Computed values

According to HSE06 with spin-orbit coupling, BeHfTe (beryllium hafnium telluride) in No. 63 has a HSE06 energy gap without minus with spin-orbit interaction of 0.00 eV.
At the HSE06 level, Cu2ZnSiTe2Se2 in No. 5 shows a calculated energy gap of 1.40 eV.